Calculated properties

Formula	Case	Functional	Remark	Average high-frequency dielectric constant ε_∞
monoclinic P21/c ZrO₂ with 6.25% cation-site Cr doping and 1.56% of O sites vacant for charge compensation	cell and ions relaxed to zero stress, single Zr₃₀Cr₂O₆₃ SQS cell	DFT (LDA)	not checked against measurements	5.39